We ran transition-state theory on r2SCAN+rVV10 on the reaction O-H* + BuCN → O-(BuCN·H)* (BuCN = pentanenitrile) on amorphous HfO2 surface with an OH density of 6.7 nm⁻² (cell footprint 1.19 nm², gas pressure set to 10 Pa) (remark: this method missed its lab check on sticking probabilities; one patch of a glass that a learned potential made; the product can fall back, so it assumes a further step that takes 1 s) and found that its log10 of the net rate per site in s⁻¹, ignoring competing reactions (150 °C) is -4.8, its log10 of the net rate per site in s⁻¹, ignoring competing reactions (250 °C) is -4.8, its log10 of the net rate per site in s⁻¹, ignoring competing reactions (350 °C) is -6.4 and its log10 of the net rate per site in s⁻¹, ignoring competing reactions (450 °C) is -7.7.

We ran HSE06 (partly with r2SCAN force constants) + Boltzmann transport (3- and 4-phonon scattering) on B3 aluminum antimonide (remark: only informally compared with measurements) and found that its lattice thermal conductivity at 300 K (isotopically pure) is 73.0 W/(m K).

When interstitial H in amorphous In2O3 (Fermi level at the conduction band minimum, against ½H2) is calculated with r2SCAN meta-GGA (remark: a learned potential made the glass; not checked against measurements), the standard deviation over samples of the formation energy at the most stable site (charge +1) is 0.06 eV and the standard deviation over samples of the formation energy at the most stable site (charge -1, counting only the hydride at -1) is 0.24 eV.

When gaseous FeI2(CO)3 (name: tricarbonyldiiodoiron) is calculated with ωB97X-D3(BJ) (remark: a ground state's spin is unsure), the Hirshfeld charge on the Fe atom is 0.04 e, the Hirshfeld charge on each I atom is -0.17 e, the least positive Hirshfeld charge on one carbonyl ligand is 0.08 e, the most positive Hirshfeld charge on one carbonyl ligand is 0.15 e, the Hirshfeld spin population on the Fe atom is 1.89 and the Hirshfeld spin population on each I atom is 0.06.